Computed values

## NbRhNi intermetallic in Amm2, (010) facet, thickness t = 7.2 Å
DFT (r2SCAN) results
mean nearest-neighbour (NN) spacing: 2.498 Å
slab thickness between the outermost nuclei: 5.347 Å
minimum interatomic distance: 2.464 Å

## cesium rubidium sodium arsenide Cs2RbNa15As6 in P31m
DFT (PBEsol) results
reflectance at 589 nm: 34.69 %
RI at 589 nm: 2.987
Im(ñ) at 589 nm: 1.548
RI at 193 nm: 0.699
Im(ñ) at 193 nm: 1.170

## K2N2Cl in C2/m
DFT (PBEsol) results
remark: without LO-TO splitting
maximum zone-center phonon frequency (no LO-TO splitting): 1896 cm^-1

## ordered Mg0.5Cd0.5HfTiO5 in Cm
DFT (r2SCAN) results
atomic volume: 12.8 Å^3/atom

## TaNbMo2 in Cmm2
hybrid DFT (HSE06) results
remark: doubtful: it includes the strain energy of another functional's geometry
formation enthalpy: -0.07 eV atom⁻¹

## AlGa3N3P in Pm, As atom occupying a N lattice site (AsN) (site 1 of 3), 1 out of 12
hybrid DFT (HSE06) results
calculated largest eigenvalue gap in the neighborhood of the Fermi level: 0.659 eV
calculated energy gap between occupied and unoccupied states: 0.659 eV

## tin titanium oxide SnTi3O7 in P21/m, Bi atom occupying a Sn lattice site (BiSn), 1 out of 4
r2SCAN+rVV10 results
remark: doubtful: the moment doesn't fit the electron count, so bands are partly filled on this k-mesh
M_tot per cell: 0.879 Bohr magnetons
highest spin magnetic moment among all atomic sites: 0.106 Bohr magnetons

## BiZn2Sr2AsF2 in Imma
DFT (r2SCAN) results
hole effective mass (harmonic mean over directions): 0.312 mₑ

## RuIr2Co2 intermetallic, film, in (0001) orientation,, ≈10-Å-thick layer with the outermost Ir substituted by Rh, indices in the ordered crystal's lattice basis
hybrid DFT (HSE06) results
DOS near EF (about ±0.2 eV): 0.376 states/eV per atom
spin polarisation of the electronic states near the Fermi level: -33.07 %
highest spin magnetic moment among all atomic sites: 2.334 Bohr magnetons

## LaAg2Al2 intermetallic in I4/mmm
MACE-MPA-0 (machine-learned potential) results
atomic volume: 21.9 Å^3/atom

## magnesium mercury telluride MgHg2Te3 in Cmc21
hybrid DFT (HSE06) results
unit-cell edge length a: 13.82 Å
unit-cell parameter b: 7.982 Å
unit cell dimension c: 7.575 Å
D_calc: 6.424 g/cm³
mean nearest-neighbour (NN) spacing: 2.812 Å
minimum interatomic distance: 2.798 Å

## Pd7Cu4In intermetallic in P-1, (001) facet, thickness t = 13.2 Å
optPBE-vdW results
WF: 5.10 eV

## Pb2CdSnSe4 in R-3m, neutral Pb-on-Sn antisite, 32-atom cell
SCAN0 results
calculated largest eigenvalue gap in the neighborhood of the Fermi level: 1.355 eV
calculated energy gap between occupied and unoccupied states: 1.355 eV

## TlYSeTe in P-6m2, neutral Se-site vacancy (VSe), 32-atom cell, μi = μi(pure element)
hybrid DFT (HSE06) results
E_f: 4.25 eV

## β-Ta2N, Se atom occupying a N lattice site (SeN) (site 2 of 2), 1 out of 9
PET-OMAD-S (machine-learned potential) results
substitution energy E_sub: 5.31 eV

## Ta3Cr, (110) film, about 9 Å thick
optPBE-vdW results
WF: 4.77 eV

## lanthanum iridium germanide LaIrGe2 in Cmcm, (001) facet, thickness t = 8.7 Å
DFT (r2SCAN) results
WF: 4.01 eV

## In2AlP3 in C2221, neutral P-on-Al antisite, 24-atom cell
DFT (r2SCAN) results
mean outward NN displacement Δr around the defect: -0.003 Å
maximum host-atom displacement Δr_max: 0.043 Å

## Zr5Si2As in Fmmm, neutral Si self-interstitial (Si_i), supercell of 32 atoms
DFT (LDA) results
DOS near EF (about ±0.4 eV): 0.712 states/eV per atom

## zirconium niobium telluride ZrNb2Te6 in C2/m, isolated sheet, number of layers: 1
HSE06+D3(BJ) results
remark: doubtful: the cells may differ in a second way, such as a distortion that only some of them made, so their differences needn't come from the stated change
DOS near EF (about ±0.2 eV): 0.565 states/eV per atom

## Pt8Zr4S12AsSe11 in P3m1
DFT (r2SCAN) results
DOS near EF (about ±0.4 eV): 0.124 states/eV per atom

## ordered BaAgAs0.5Sb0.5 in P-6m2
hybrid DFT (HSE06) results
calculated lowest direct band-gap energy E_dir: 0.401 eV
hole effective mass (harmonic mean over directions): 0.099 mₑ

## Sr3Au4Cu2 intermetallic in C2/m, Ag atom occupying a Cu lattice site (AgCu), 1 out of 6
BEEF-vdW results
DOS near EF (about ±0.4 eV): 0.377 states/eV per atom

## Rh3Co intermetallic in P63/mmc
PBEsol+DMFT results
largest long-lived d-shell local moment in the paramagnetic state: 1.088 Bohr magnetons
largest equal-time local magnetic moment of any d shell: 1.774 Bohr magnetons